Computed values

| Compound | Space group | System | Method | Remark | Result |
|---|---|---|---|---|---|
| PdTl₆ | P4/mmm | - | r2SCAN | - | density of states within about 0.2 eV of the Fermi level 0.532 states/eV per atom |
| CdLi₅ | P6̄2m | - | r2SCAN | - | density of states within about 0.2 eV of the Fermi level 0.390 states/eV per atom |
| Nb₃Ta₂Mo₄ | P3̄m1 | - | optB86b-vdW | doubtful | density of states within about 0.2 eV of the Fermi level 0.669 states/eV per atom |
| Nb₅V₂ | I4/mmm | - | MS-B86bl | - | density of states within about 0.2 eV of the Fermi level 1.528 states/eV per atom |
| TaCu3 | P-6m2 | - | PBEsol | - | density of states within about 0.2 eV of the Fermi level 0.508 states/eV per atom; mean Fermi velocity 5.229 10⁵ m/s; shear modulus (Hill average) 39.69 GPa; Young's modulus (Hill average) 110.0 GPa; elastic constant C11 203.1 GPa; elastic constant C12 162.6 GPa |
| Ti2AlC MAX phase | P63/mmc | - | OFR2 | - | density of states within about 0.2 eV of the Fermi level 0.346 states/eV per atom |
| Cd₄SnSe₂Te₃ | R3m | - | r2SCAN | - | density of states within about 0.2 eV of the Fermi level 0.133 states/eV per atom |
| Rh₂CoBi | I4/mmm | - | r2SCAN | - | density of states within about 0.2 eV of the Fermi level 0.371 states/eV per atom; mean Fermi velocity 5.448 10⁵ m/s; spin polarisation near the Fermi level 4.60 %; shear modulus (Hill average) 58.31 GPa; Young's modulus (Hill average) 156.7 GPa; elastic constant C11 215.5 GPa |
| VCo₂Pt | P4/mmm | - | LDA | - | density of states within about 0.2 eV of the Fermi level 0.731 states/eV per atom; mean Fermi velocity 2.521 10⁵ m/s; spin polarisation near the Fermi level -32.61 %; largest spin moment on one atom 0.642 μB |
| CoNi₂Sn₃ | P3̄m1 | cell parameters taken from CoNi₂Al₃ | r2SCAN+rVV10 | - | density of states within about 0.2 eV of the Fermi level 0.223 states/eV per atom |
| Ir₂AgZn₅ | I4/mmm | cell parameters taken from Ir₂CuZn₅ | vdW-DF-C09 | - | density of states within about 0.2 eV of the Fermi level 0.327 states/eV per atom |
| NbCu₂Al | P4/mmm | - | PBEsol | doubtful | density of states within about 0.2 eV of the Fermi level 0.538 states/eV per atom; mean Fermi velocity 5.412 10⁵ m/s |